1. HfO2 (Pca21), Si on Hf's site, net spin 1 μB at charge -1 and 0 μB at charge -2: r2SCAN total mass-weighted distortion ΔQ (-1/-2) 2.44 amu^½ Å, largest single-atom relaxation between charge states -1 and -2 0.17 Å
2. alpha-Al2O3 (R-3c), As on O's site, net spin 0 μB at charge +1 and 1 μB at charge 0: r2SCAN total mass-weighted distortion ΔQ (+1/0) 6.53 amu^½ Å, largest single-atom relaxation between charge states +1 and 0 0.67 Å
3. 4H-SiC (P63mc), interstitial C next to interstitial C, net spin 0 μB at charge +2 and 1 μB at charge +1: HISS total mass-weighted distortion ΔQ (+2/+1) 0.83 amu^½ Å, largest single-atom relaxation between charge states +2 and +1 0.11 Å
4. zinc-blende gallium arsenide, defect pair of a missing arsenic atom and an oxygen-on-arsenic substitution, net spin 0 μB at charge 0 and 1 μB at charge -1: r2SCAN (remark: one charge is never the lowest (negative U); the same atoms are lower as another defect) total mass-weighted distortion ΔQ (0/-1) 4.11 amu^½ Å, largest single-atom relaxation between charge states 0 and -1 0.41 Å
5. C (Fd-3m), Sn on C's site next to a vacancy of C, net spin 1 μB at charge +1 and 2 μB at charge 0: HISS total mass-weighted distortion ΔQ (+1/0) 0.17 amu^½ Å, largest single-atom relaxation between charge states +1 and 0 0.01 Å
6. silicon-I, defect pair of a substitutional sulfur dopant and a substitutional platinum dopant, net spin 1 μB at charge -1 and 0 μB at charge -2, in a metastable form at charge -1: HISS (remark: it has rearranged away from the named sites; one charge is never the lowest (negative U)) total mass-weighted distortion ΔQ (-1/-2) 4.96 amu^½ Å, largest single-atom relaxation between charge states -1 and -2 0.45 Å
7. α-quartz silica (No. 154), defect pair of a fluorine interstitial and a nitrogen-on-oxygen substitution, net spin 1 μB at charge -1 and 0 μB at charge -2: DD-r²SCAN (remark: it has rearranged away from the named sites; the pair isn't bound at some charges) total mass-weighted distortion ΔQ (-1/-2) 11.65 amu^½ Å, largest single-atom relaxation between charge states -1 and -2 1.95 Å
8. wurtzite gallium nitride, defect pair of a sulfur-on-nitrogen substitution and a manganese-on-gallium substitution, net spin 3 μB at charge +2 and 4 μB at charge +1: HISS (remark: the pair isn't bound at some charges) total mass-weighted distortion ΔQ (+2/+1) 1.47 amu^½ Å, largest single-atom relaxation between charge states +2 and +1 0.16 Å
9. rutile GeO2 (P42/mnm), vacancy of Ge, net spin 2 μB at charge 0 and 1 μB at charge -1: DD-r²SCAN (remark: the same atoms are lower as another defect) total mass-weighted distortion ΔQ (0/-1) 2.32 amu^½ Å, largest single-atom relaxation between charge states 0 and -1 0.17 Å
10. InGaZnO4 (P2/m), Zn on Ga's site next to a vacancy of Ga, with its cations ordered, net spin 1 μB at charge -1 and 0 μB at charge -2: HISS (remark: one charge is never the lowest (negative U); the spin is unsure; the pair isn't bound at some charges) total mass-weighted distortion ΔQ (-1/-2) 5.66 amu^½ Å, largest single-atom relaxation between charge states -1 and -2 0.53 Å
11. rutile SnO2 (P42/mnm), vanadium (V, which isn't a vacancy) on Sn's site, net spin 1 μB at charge +2 and 0 μB at charge +1: DD-r²SCAN total mass-weighted distortion ΔQ (+2/+1) 3.87 amu^½ Å, largest single-atom relaxation between charge states +2 and +1 0.28 Å
12. ordered Hf₀.₅Zr₀.₅O₂ (No. 7), strontium-on-hafnium substitution, net spin 0 μB at charge 0 and 1 μB at charge -1: r2SCAN (remark: one charge is never the lowest (negative U)) total mass-weighted distortion ΔQ (0/-1) 6.50 amu^½ Å, largest single-atom relaxation between charge states 0 and -1 0.40 Å
13. 2H-aluminum nitride, defect pair of a hydrogen interstitial and a zinc-on-aluminum substitution, net spin 0 μB at charge 0 and 1 μB at charge -1, in a metastable form at charge 0: DD-r²SCAN (remark: one charge is never the lowest (negative U)) total mass-weighted distortion ΔQ (0/-1) 4.84 amu^½ Å, largest single-atom relaxation between charge states 0 and -1 1.63 Å
14. m-zirconium dioxide, beryllium-on-zirconium substitution, net spin 1 μB at charge -1 and 0 μB at charge -2: HSE06 (remark: it has rearranged away from the named sites; one charge is never the lowest (negative U)) total mass-weighted distortion ΔQ (-1/-2) 2.53 amu^½ Å, largest single-atom relaxation between charge states -1 and -2 0.20 Å